According to rVV10, BaSrTl4O4 (space group P2/m) has a K0 of 39 GPa.

At the DFT (PBEsol) level, Ag₂MgZrSeS₃ (space group Pm) shows a K0 of 45 GPa.

At the hybrid DFT (HSE06) level, CuAlBr₄ (space group I4̄) (on the lattice of CuGaBr4) shows a K0 of 5 GPa.

At the HSEsol level, CrMnAl2 (space group P4/mmm) (remark: doubtful) shows a K0 of 76 GPa.